{"compound": "Zn2PdCu3Ca", "space_group": "Fmm2, #42", "system": "+1.6% (001) biaxial strain, out-of-plane dimension fixed", "method": "PBEsol", "E(ε) − E(0) [meV per atom]": 5.304, "⟨σ∥⟩ (tension positive) [GPa]": 3.621}